| formula | symmetry | theory | index of refraction | linear birefringence |
|---|---|---|---|---|
| Pb4Zr3TiO12 | Pm | HSE06, of the electrons alone, at long wavelengths | 2.289 | 0.062 |
| Pb4Hf3TiO12 | Pm, no. 6 | HSE06, of the electrons alone, at long wavelengths | 2.277 | 0.052 |
| LiSi2N3 | Cmc21, no. 36 | HSE06, of the electrons alone, at long wavelengths | 1.989 | 0.040 |
| YMoO3 | Pnma, no. 62 | HSE06, on the structure from r2SCAN, of the electrons alone, at long wavelengths | 2.334 | 0.141 |